Simulation summary

According to RPBE//rev-vdW-DF2, the reaction Al(Me-amd)* → Al* + Me-amd* on Ru(0001) (Me-amd: N,N'-dimethylacetamidinate) (remark: this method puts whole depositions too far uphill) has a reaction energy (each species adsorbed separately) of 0.04 eV. At the RPBE//rev-vdW-DF2 level, the reaction NH2* + O* → NH* + OH* on Mo(110) (remark: not checked against measurements) shows a reaction energy (each species adsorbed separately) of 0.29 eV.